When H/AlN(10$\bar{1}$0) with 2.2 H atoms nm⁻² adsorbed on the originally clean surface (A = 0.93 nm² per surface cell) is calculated with r2SCAN+rVV10 (remark: from a provisional projection), the mean ICOHP per H-N bond, added H with 1 N neighbors is -8.57 eV and the mean hydrogen–nitrogen bond order (ICOBI) for added hydrogen bound to 1 N is 0.86.